[PBEsol (partly with r²SCAN force constants) + T-matrix and Boltzmann transport] corundum (Al2O3), oxygen-site carbon (CO), defect conc. 1E20/cm³, zero charge, 2 unpaired e⁻, directional avg. (remark: the same calculation in r2SCAN missed its lab check; leaves out scattering by the defect's spin or reorientation): phonon heat conductivity at a temperature of 200 K = 62.9 W/m-K, phonon heat conductivity at a temperature of 400 K = 23.9 W/m-K, phonon heat conductivity at a temperature of 600 K = 15.4 W/m-K
[HSE06] β-Ga2O3 (C2/m), gallium-site osmium (OsGa), 6-coordinate Ga site, mean Ga–O bond length 2.00 Å, spin-only moments 2 μB (charge +1) and 1 μB (charge 0) (remark: the host also self-traps holes; such barriers missed their lab check, and real ones can be far lower): classical barrier for hole capture at charge state 0 (configuration-coordinate diagram) = 2.06 eV, non-radiative hole-capture barrier by Marcus theory, starting from charge state 0 = 2.08 eV
[HSE06 on r²SCAN geometries] amorphous gallium-zinc oxide (5:1 Ga:Zn), O atom (bonded to 3 Ga; 2.51 Å from the defect) at an O vacancy (charge +2; the missing O was bonded to 3 Ga; nearest metals Ga at 2.2 Å, Ga at 2.3 Å, Ga at 2.4 Å, Ga at 2.9 Å and Ga at 3.3 Å) (remark: such values missed their lab check; a learned potential made the glass): electric quadrupole coupling constant C_Q of the O-17 nucleus = 6.60 MHz
[r²SCAN on HSE06 geometries] monoclinic HfO2, oxygen–titanium complex (O(i)–Ti(Hf)), charge +1, spin 1/2, about C1 symmetry, nucleus: O with 1 O at 1.36 Å and 3 Hf at 2.17 to 2.75 Å, part of the defect and with the most spin (remark: the sign means little, as η is near 1): quadrupolar coupling constant χ of oxygen-17 = 13.4 MHz
[harmonic transition-state theory on rev-vdW-DF2] reaction RuO(chd)* → Ru(chd)* + O* on Ru(10-15) precovered with 11.8 O per nm², 1.35 nm² cell, chd: 1,3-cyclohexadiene (remark: this method missed its lab check on clean surfaces' barriers; the layer rearranges into a higher form than its reference, and a lower one may exist; an adsorbed state may be short-lived; the search may have missed a lower arrangement of the layer; may be too fast, as any rise to the separated fragments isn't counted): log10 of the forward rate constant in s⁻¹ at 200 °C = 11.8, log10 of the forward rate constant in s⁻¹ at 300 °C = 12.0, log10 of the forward rate constant in s⁻¹ at 400 °C = 12.1
[G₀W₀@r²SCAN + r²SCAN relaxation energies] ScAl7N8 (Cm), Bi on Sc's site, an ordered alloy (remark: spin-orbit coupling matters here, and is left out; a charge may not be stable; the host's gap may be too narrow; not converged with the cell's size; not checked against measurements): ε(-/2-) − E_v = 5.43 eV
[a mean-field microkinetic model on r²SCAN+rVV10//rev-vdW-DF2 (worse than guessing on published processes)] thermal Ir ALD (Ir(C2H4)2(acac) + H2O) on Ir(100), doses: 10 Pa for 2 s then 100 Pa for 10 s, with 5 s purges, acac: acetylacetonate (remark: this model missed its lab check; the precursor already loosens a ligand as it lands; the model has no sink for the precursor's carbon, so any that stays limits growth; no sign that the precursor is stable): highest temperature of the ALD window, scanned from 50 to 400 °C = 400 °C
[BEEF-vdW on rev-vdW-DF2 geometries] bare (110) surface of RuAl, ordered monolayer of the carboxylic acid C7HF5O2 (R-COOH → RCOO* + ½ H2, R = pentafluorophenyl) (remark: this kind of calculation missed its lab check; r2SCAN+rVV10's magnetism here may be an artefact): surface coverage that minimizes the energy per molecule (out of 2.66, 3.19 and 3.99) = 3.99 molecules/nm²
[PBEsol] polar orthorhombic (Pca21) ZrO2 with Sn on 6.25% of the cation sites, ε = +2% (biaxial), (001) film, Zr30Sn2O64 SQS supercell, uniform P reversal, spacer and polar layers trading places (remark: not checked against measurements): switching barrier E_b = 10.8 meV per formula unit, energy of the polarization-reversed state with respect to the starting state, for a fixed dopant arrangement = 0.0 meV per formula unit, spontaneous polarization P_s (half the switched charge along c) = 42.6 μC/cm²
[HSE06 ΔSCF on r²SCAN+rVV10 geometries] α-cristobalite SiO2(101) with 4.9 Q³ silanols/nm², C atom (in C7H9Mn; bonded to 3 C and Mn) of the adsorbed product of the step O-H* + Mn(EtCp)2 → O-Mn(EtCp)* + EtCpH, coverage 0.61 × 10¹⁴ cm⁻² (remark: not checked against measurements; the free molecule's spin state is unsure; the product may have lower forms): C 1s CLS relative to C coordinated to 4 H in an isolated CH4 molecule = -1.24 eV
[LAK on r²SCAN geometries] amorphous gallium-zinc oxide (2:1 Ga:Zn), O atom (bonded to 3 Ga; 3.39 Å from the defect) at interstitial H (charge -1; as a hydroxyl; nearest metals Ga at 2.4 Å, Ga at 2.4 Å, Ga at 2.6 Å, Ga at 2.9 Å and Ga at 3.0 Å) (remark: such values missed their lab check; a learned potential made the glass; metals trap two of the electrons; includes a lasting rearrangement of the glass): electric quadrupole coupling constant C_Q of the O-17 nucleus = 4.46 MHz
[r²SCAN with semicore states] amorphous In-Ga oxide (In:Ga = 2:1), O atom (bonded to 2 In and 1 Ga at 1.84 to 2.32 Å), defect-free, quenched sample 5 (remark: such values missed their lab check; a learned potential made the glass): electric quadrupole coupling constant C_Q of the O-17 nucleus = 3.68 MHz
[rev-vdW-DF2] SiH3N(CH3)2 adsorbed on Si-terminated TaSi2(10-12) precovered with 7.9 Br per nm², 1.53 nm² cell (remark: the surface itself rearranges; an adsorbed state may be short-lived; it may split as it lands; the layer has a lower arrangement that the search missed; may include a further rebuilding of the surface): Bader charge on the adsorbate (net) = 0.04 e, ΔWF on adsorption = -0.14 eV, highest-frequency harmonic mode of the adsorbate = 3001 cm-1
[r²SCAN ΔSCF] monoclinic HfO2(001) between TiN(111) electrodes, added O atom (bonded to 1 Hf at 1.97 Å and 3 Ti at 2.01 to 2.09 Å; 0.9 Å outside the electrode's outer plane) at interstitial O (0.9 Å outside the electrode's outer plane) in a stack (remark: atoms' shifts narrowly missed their lab check; one small model of the interface; the oxide's binding energies are probably too high): O 1s BE (vs. E_F, calibrated to one measured line) = 531.23 eV
[LAK on r²SCAN geometries] amorphous Ga-Zn oxide (Ga:Zn = 1:2), O atom (bonded to 4 Zn; 2.66 Å from the defect) at interstitial H (charge -1; as H on metal; nearest metals Zn at 1.6 Å, Zn at 1.7 Å, Zn at 2.3 Å, Zn at 2.5 Å and Ga at 2.9 Å) (remark: such values missed their lab check; a learned potential made the glass; usually not the lowest form at this charge): electric quadrupole coupling constant C_Q of the O-17 nucleus = 2.99 MHz
[optB88-vdW//rev-vdW-DF2] the reaction Al(C2H5)Br* → AlBr* + C2H5* on Al-terminated D023-ZrAl3(110) (remark: this method puts whole depositions too far uphill): ΔE_r (each adsorbed species calculated separately) = 0.40 eV
[DD-PBE0 on HSE06 geometries] monoclinic ZrO2, lanthanum–aluminum complex (LaZr–AlZr), charge -1, spin 1/2, about C1 symmetry, nucleus: Zr with 7 O at 2.02 to 2.34 Å, 3.62 Å from the atom with the most spin (remark: this charge is never the stable one): C_Q(⁹¹Zr) = -28.7 MHz, N↑ − N↓ in the atom's Voronoi cell = -0.001 electrons
[r2SCAN] GaN (P63mc), recoiling Ga atom, wurtzite phase, recoil atom with 4 N bonds, 192-atom simulation cell, 0 K, recoil direction [-0.7 1 -0.3 0.12] at 50° to a bonded neighbour, trajectory missing the Ga atom 3.1 Å ahead by 0.8 Å, one trajectory, 35.7 eV recoil (remark: not checked against measurements): maximum potential energy along the trajectory relative to the perfect crystal = 27.45 eV
[r²SCAN+rVV10//rev-vdW-DF2] RhF6* on Si-precovered Rh(111), 9.9 Si nm⁻², 1.01 nm² of surface per periodic cell (remark: the same calculation in rev-vdW-DF2 missed its lab check on clean surfaces; an adsorbed state may be short-lived; it may split as it lands; the energy of spin polarization is rev-vdW-DF2's; the slab's lower magnetic state isn't used): E_ads − E_ads(clean surface), positive if weaker = -3.69 eV
[r2SCAN] amorphous indium-zinc oxide (1:3 In:Zn), Zn atom (bonded to 4 O; 3.55 Å from the defect) at an O vacancy with one H 3.4 Å away (charge -1; as H on metal; the missing O was bonded to 4 Zn; the metals nearest to the vacant site are In at 1.8 Å, Zn at 1.9 Å, Zn at 1.9 Å, Zn at 2.7 Å and Zn at 3.1 Å) (remark: such values missed their lab check; a learned potential made the glass; it may ionize in a larger cell; metals trap two of the electrons, and in HSE06 such forms are almost never as stable as charge +1): C_Q(⁶⁷Zn) = 25.4 MHz, quadrupole asymmetry parameter η = 0.60
[r²SCAN+rVV10 with HSE06 band edges] 3R-MoS2, sulfur-site bromine (BrS), Wyckoff 3a site with 3 Mo neighbours, mean distance 2.40 Å, under the most favourable growth conditions, Δμ_Br = -1.3 eV and Δμ_S = -1.49 eV relative to the elemental phases (remark: not checked against measurements): formation energy E_f of the defect with charge +1 for a Fermi level at the top of the valence band = 0.61 eV, formation energy E_f of the defect with charge 0 for a Fermi level at the top of the valence band = 1.59 eV, formation energy E_f of the defect with charge -1 for a Fermi level at the top of the valence band = 2.96 eV, formation energy (E_F = E_g/2) = 1.33 eV
[r²SCAN+rVV10] monoclinic P21/c Hf0.75Zr0.25O2 with 6.25% cation-site Ba doping and 3.12% of O sites vacant for charge compensation, unstressed, disorder represented by a single Hf23Zr7Ba2O62 quasirandom cell: mean Z* of Ba = 2.87 e, mean Z* of Hf = 5.13 e, mean Z* of Zr = 5.18 e, mean Z* of O = -2.58 e
[r²SCAN+rVV10] hydroxylated rutile SnO2(110) with 4.7 terminal OH and 4.7 bridging OH per nm², reaction O-GaEt2* + H2O → O-GaEt(OH)* + C2H6 (co-reactant's ligand exchange; following O-H* + GaEt3 → O-GaEt2* + C2H6; the grafted Ga is bonded to one O and one OH of the surface), cell cross-section 1.29 nm² parallel to the surface (remark: sensitive to the slab's thickness): change in activation energy on including ZPE, with the adsorbed state as the initial state = -0.14 eV, zero-point vibrational contribution to the energy of the activated complex, relative to the separated reactants = -0.04 eV, zero-point correction to E_ads before reaction = 0.10 eV, zero-point energy correction to the reaction energy from the separated reactants to the separated products = 0.07 eV
[r²SCAN ΔSCF on HSE06 geometries] Si3N4 on Si(111), N atom (bonded to 1 H at 1.01 Å and 2 Si at 1.68 to 1.72 Å; 3.2 Å from the defect's centre; 5.0 Å into the amorphous Si3N4 from the other interface) at an N vacancy (charge +1; 4.2 Å into the amorphous Si3N4 from the interface) in a stack (remark: atoms' shifts narrowly missed their lab check; one small model of the interface; atoms move off their sites): defect-induced shift in the N 1s binding energy of the same atom = -1.55 eV